First-principles data

CoNiCl6 [P-31m] (+2% uniaxial strain along [0001]) was studied in DFT (LDA), where its spin polarisation near the Fermi level equals 88.39 % and its largest spin moment on one atom equals 0.727 μB.
tetragonal EuSi₂ (europium disilicide) [I4₁/amd] was studied in DFT-PBEsol, where its spin polarisation near the Fermi level equals 51.73 % and its largest spin moment on one atom equals 6.614 μB.
Within DFT-PBEsol, tetragonal AgNi₂VS₄ [P-42m] (+2% equibiaxial strain in (001), other strain components zero) is found to have a spin polarisation near the Fermi level of -45.89 %, a largest spin moment on one atom of 0.499 μB, a magnetocrystalline anisotropy (positive for an easy axis) of 0.017 meV/atom, a magnetocrystalline anisotropy per volume (positive for an easy axis) of 0.135 MJ/m³, an orbital moment of the most magnetic element of 0.058 μB and an energy relative to the unstrained cell of 5.539 meV/atom.
Within DFT (LDA), cubic CoPt₇ [Fm-3m] ((001) biaxial strain, ε = +1%) is found to have a spin polarisation near the Fermi level of -32.14 %, a largest spin moment on one atom of 2.046 μB, a magnetocrystalline anisotropy (positive for an easy axis) of -0.019 meV/atom, a magnetocrystalline anisotropy per volume (positive for an easy axis) of -0.211 MJ/m³, an orbital moment of the most magnetic element of 0.012 μB and an energy relative to the unstrained cell of 3.004 meV/atom.
triclinic Pt₇Ni₄ [P-1] was studied in DFT (LDA), where its spin polarisation near the Fermi level equals -33.77 % and its largest spin moment on one atom equals 0.740 μB.
trigonal RbCuScF₆ [P312] (lattice fixed to that of RbCuAlF₆) was studied in rSCAN, where its spin polarisation near the Fermi level equals -100 % and its largest spin moment on one atom equals 0.778 μB.
UNiGa5 [P4/mmm] was studied in DFT-HSE06 (remark: not the ground state), where its spin polarisation near the Fermi level equals -10.59 % and its largest spin moment on one atom equals 1.932 μB.
Ta2WVTe8 [P3m1] (+1.6% biaxial strain in the (0001) plane) was studied in GAM, where its spin polarisation near the Fermi level equals 10.27 % and its largest spin moment on one atom equals 1.357 μB.
cubic Ba₂RhZnSe₆ [Fm-3m] was studied in SOGGA11, where its spin polarisation near the Fermi level equals -6.84 % and its largest spin moment on one atom equals 0.332 μB.
Within WC, tetragonal FePt₆Ni [P4/mmm] (+2% equibiaxial strain in (001), other strain components zero) (remark: doubtful) is found to have a spin polarisation near the Fermi level of -24.37 %.
Within DFT-r2SCAN, BaLaFeTaO6 [I-4] (-2.4% uniaxial strain along [100], other dimensions held) is found to have a spin polarisation near the Fermi level of -100 %.
Within DFT-PBEsol, rhombohedral Fe₂S₃ (iron(III) sulfide) [R-3] is found to have a spin polarisation near the Fermi level of -46.12 %, a largest spin moment on one atom of 0.862 μB, a magnetocrystalline anisotropy (positive for an easy axis) of 0.109 meV/atom, a magnetocrystalline anisotropy per volume (positive for an easy axis) of 1.275 MJ/m³ and an orbital moment of the most magnetic element of 0.049 μB.
Ni3Fe [Pmmn] (-1% biaxial strain in the (001) plane) was studied in GAM, where its spin polarisation near the Fermi level equals -67.24 % and its largest spin moment on one atom equals 2.946 μB. In experiments on unstrained Ni3Fe (phase not stated), the ordered moment is 2.91 μB (for Fe).
TiAg2Al [P4/mmm] was studied in DFT-r2SCAN (remark: doubtful), where its spin polarisation near the Fermi level equals 10.12 % and its elastic constant C12 equals 84.56 GPa.
rhombohedral BaCuF₆ [R-3m] was studied in DFT-PBEsol, where its spin polarisation near the Fermi level equals 98.85 %.
tetragonal ordered NdIn₀.₅Ga₀.₅ [P4/mmm] was studied in DFT-r2SCAN, where its spin polarisation near the Fermi level equals 85.05 % and its largest spin moment on one atom equals 3.192 μB.
tetragonal V₂CoNiSi₂ [P-4m2] was studied in DFT-PBEsol (remark: doubtful), where its spin polarisation near the Fermi level equals 20.84 %.
WTi3O8 [Immm] (+2.4% biaxial strain in the (001) plane) was studied in DFT-r2SCAN, where its spin polarisation near the Fermi level equals 65.72 %, its largest spin moment on one atom equals 1.031 μB, its energy relative to the unstrained cell equals 20.18 meV/atom and its mean in-plane stress, positive in tension equals 12.19 GPa.
tetragonal Sr₂HfNiO₆ [P4/mmm] (-2.25% equibiaxial strain in (110), other strain components zero) was studied in DFT (LDA), where its spin polarisation near the Fermi level equals -7.58 % and its largest spin moment on one atom equals 0.052 μB.
Na3K3Zn2NiO6 [P31m] was studied in DFT-PBEsol, where its spin polarisation near the Fermi level equals -35.82 % and its largest spin moment on one atom equals 1.648 μB.
Within MS2, YZr2Co3 [P4/mmm] is found to have a spin polarisation near the Fermi level of 46.87 %.
Within DFT-PBEsol, cubic MoNi₇ [Fm-3m] is found to have a spin polarisation near the Fermi level of -25.78 % and a largest spin moment on one atom of 0.661 μB.
NaMoF6 [Fm-3m] was studied in MS-PBEl, where its spin polarisation near the Fermi level equals 100 % and its largest spin moment on one atom equals 0.887 μB.
tetragonal Co₅Al₄Ge [P4/mmm] was studied in DFT (LDA) (remark: doubtful), where its spin polarisation near the Fermi level equals 5.56 %.